Simulation summary

At the HLE17 level, PbBe₃TeSSe₂ (space group Cm) (remark: doubtful) shows a hole effective mass mh* harmonically averaged over directions of 0.797 m_e.
According to LDA, TiSiO₄ (titanium orthosilicate) (space group F4̄3m) (remark: doubtful) has a hole effective mass mh* harmonically averaged over directions of 1.603 m_e.
According to PBEsol, MgPbCdO₂ICl (space group Cm) (remark: doubtful) has a hole effective mass mh* harmonically averaged over directions of 0.775 m_e.
At the LDA level, KSr₂O₆I (space group R3̄) shows a hole effective mass mh* harmonically averaged over directions of 2.423 m_e, a C11 of 141.5 GPa, a C12 of 65.61 GPa, a C13 of 33.61 GPa and a C33 of 108.2 GPa.